DFT results

MoTe4Br in P-1 by r2SCAN+rVV10 (remark: without LO-TO splitting) → highest phonon wavenumber at q = 0 (without LO–TO splitting) 280 cm⁻¹
S3 Sc2 in No. 15 by r2SCAN meta-GGA (remark: without LO-TO splitting) → highest phonon wavenumber at q = 0 (without LO–TO splitting) 360 cm⁻¹
Cs2 F6 Ni1 in No. 225 by r2SCAN+U (remark: without LO-TO splitting) → highest phonon wavenumber at q = 0 (without LO–TO splitting) 639 cm⁻¹
FeNbS5 in P21/m by r2SCAN+rVV10 (remark: without LO-TO splitting) → highest phonon wavenumber at q = 0 (without LO–TO splitting) 527 cm⁻¹